Calculations on Pb2HfTiO6 in P4mm with r2SCAN yield a mean atomic volume of 13 Å³/atom.